DFT results

compound; space group; system; method; result
YMg2Si2; P4/mmm, tetragonal; +1.6% biaxial strain in the (001) plane, other dimensions held; WC; "N(E) within ~0.2 eV of EF 0.351 states/eV per atom; strain energy 4.945 meV/atom; avg. in-plane stress (+ = tension) 2.589 GPa"
Zr2WN3; C2/m; -; GGA-PBEsol; "N(E) within ~0.4 eV of EF 0.390 states/eV per atom; ω_max(Γ) of the simulation cell 607.4 cm^-1"